First-principles data

[PET-OMat-S (machine-learned potential)] FeGa2Si (P63/mmc): volume per atom = 14 Å³ per atom